Calculated properties

We ran optB86b-vdW on CaPd2P4 (I4/mmm) and found that its formation enthalpy is -0.55 eV/atom.
When Zr2GaN (R-3m, no. 166) is calculated with OFR2, the formation enthalpy is -1.26 eV/atom.
We ran r2SCAN-L on W4CuGa (I422) and found that its formation enthalpy is 0.28 eV/atom.
When ordered RhAsSe0.75S0.25 (Cm, no. 8) is calculated with PBEsol, the formation enthalpy is -0.60 eV/atom.
When ordered SnW0.5Mo0.5Se4 (P3m1, no. 156) is calculated with r2SCAN+rVV10, the formation enthalpy is -0.31 eV/atom.
When Sr2PtAuN (P4/mmm, no. 123) is calculated with PBEsol, the formation enthalpy is -0.71 eV/atom.
When Ta4GaSiN2 (P-6m2, no. 187) is calculated with LDA (remark: doubtful: it includes the strain energy of another functional's geometry), the formation enthalpy is -0.82 eV/atom.
We ran AM05 on Mg5NbO6 (C2/m, no. 12) and found that its formation enthalpy is -2.31 eV/atom.
When HfSn2GeO8 (Cmmm, no. 65) is calculated with PBEsol, the formation enthalpy is -2.20 eV/atom.
We ran PET-OMat-S (machine-learned potential) on In5N4Sb (I-4) and found that its formation enthalpy is 0.17 eV/atom.
We ran LDA on Pd2Cu2InSn (I4mm, no. 107) (remark: doubtful: it includes the strain energy of another functional's geometry) and found that its formation enthalpy is -0.25 eV/atom.
We ran MS-PBEl on Pd3Al (I4/mmm) and found that its formation enthalpy is -0.66 eV/atom.
We ran HSE06 on Cu5Al3 (Cmmm, no. 65) (remark: doubtful: it includes the strain energy of another functional's geometry) and found that its formation enthalpy is -0.20 eV/atom.
We ran LDA on MgPb2Zn2Se5 (I-4m2, no. 119) and found that its formation enthalpy is -0.54 eV/atom.
When RbMgRhH6 (F-43m) is calculated with RPA@r2SCAN, the formation enthalpy is -0.13 eV/atom.
We ran optPBE-vdW on Hf5FeS6 (P-31m, no. 162) (remark: not the ground state) and found that its formation enthalpy is -1.29 eV/atom.
We ran HSE06 on CuSiP2 (P-4m2, no. 115) (remark: doubtful: it includes the strain energy of another functional's geometry) and found that its formation enthalpy is -0.15 eV/atom.
When LaAgAu2 (I4/mmm, no. 139) is calculated with vdW-DF-C09, the formation enthalpy is -0.51 eV/atom.
We ran HSE06 on YNiCuZn (R3m) and found that its formation enthalpy is -0.32 eV/atom.
As measured, AgO (P21/c) has a formation enthalpy of -12.1 kJ/mol (298 K). We ran BLYP on AgO (P4_2/mmc, no. 131) and found that its formation enthalpy is -0.23 eV/atom.
When Sr2AuP (R3m) is calculated with BLYP, the formation enthalpy is -1.11 eV/atom.
We ran LDA on AgCuTlInSe4 (I-4, no. 82) and found that its formation enthalpy is -0.28 eV/atom.
When ordered Mg0.25Hg0.75Te (P-43m, no. 215) is calculated with PET-MAD-S 1.6 (machine-learned potential), the formation enthalpy is -0.42 eV/atom.
We ran LDA on BaIr (P63/mmc) and found that its formation enthalpy is -0.15 eV/atom.